DFT results

## Ca₃TeO₆ (P3̄1c, #163)
derived from HSE06, and from the study of self-trapping (r²SCAN, with the carrier's self-interaction removed), with any spin-orbit correction results
calculated Eg (incl. any SOC shift) − small electron polaron level depth: 3.02 eV

## KSrPaZrO₆ (P2₁, #4)
derived from HSE06, and from the study of self-trapping (r²SCAN, with the carrier's self-interaction removed), with any spin-orbit correction results
calculated Eg (incl. any SOC shift) − small electron polaron level depth: 3.23 eV

## NaSrPaZrO6 (P-1)
derived from HSE06, and from the study of self-trapping (r²SCAN, with the carrier's self-interaction removed), with any spin-orbit correction results
calculated Eg (incl. any SOC shift) − small electron polaron level depth: 3.19 eV

## Hf₂TiO₆ (Cc, #9)
derived from HSE06, and from the study of self-trapping (r²SCAN, with the carrier's self-interaction removed), with any spin-orbit correction results
calculated Eg (incl. any SOC shift) − small electron polaron level depth: 3.18 eV

## TaO(AsO₄) (Pnma, #62)
derived from HSE06, and from the study of self-trapping (r²SCAN, with the carrier's self-interaction removed), with any spin-orbit correction results
calculated Eg (incl. any SOC shift) − small electron polaron level depth: 3.73 eV

## CsNaTeOF6 (Cmc21)
derived from HSE06, and from the study of self-trapping (r²SCAN, with the carrier's self-interaction removed), with any spin-orbit correction results
calculated Eg (incl. any SOC shift) − small electron polaron level depth: 1.01 eV

## dolomite-type BaSn(BO₃)₂
derived from HSE06, and from the study of self-trapping (r²SCAN, with the carrier's self-interaction removed), with any spin-orbit correction results
calculated Eg (incl. any SOC shift) − small electron polaron level depth: 3.22 eV

## VO(AsO₄) (P2₁/c, #14)
derived from HSE06, and from the study of self-trapping (r²SCAN+rVV10, with the carrier's self-interaction removed), with any spin-orbit correction results
calculated Eg (incl. any SOC shift) − small electron polaron level depth: 2.47 eV

## Cs₂CaHgF₆ (R3, #146)
derived from HSE06, and from the study of self-trapping (r²SCAN, with the carrier's self-interaction removed), with any spin-orbit correction results
calculated Eg (incl. any SOC shift) − small electron polaron level depth: 1.69 eV

## Lu₂BiSc(BO₃)₄ (P1, #1)
derived from HSE06, and from the study of self-trapping (r²SCAN, with the carrier's self-interaction removed), with any spin-orbit correction results
calculated Eg (incl. any SOC shift) − small electron polaron level depth: 1.44 eV

## NaTaWO₆ (Cc, #9)
derived from HSE06, and from the study of self-trapping (r²SCAN, with the carrier's self-interaction removed), with any spin-orbit correction results
calculated Eg (incl. any SOC shift) − small electron polaron level depth: 1.46 eV

## K₂CaHgF₆ (R3, #146)
derived from HSE06, and from the study of self-trapping (r²SCAN, with the carrier's self-interaction removed), with any spin-orbit correction results
calculated Eg (incl. any SOC shift) − small electron polaron level depth: 1.75 eV

## Li₃Bi₃Te₂O₁₂ (Ia3̄d, #230)
derived from HSE06, and from the study of self-trapping (r²SCAN, with the carrier's self-interaction removed), with any spin-orbit correction results
calculated Eg (incl. any SOC shift) − small electron polaron level depth: 0.87 eV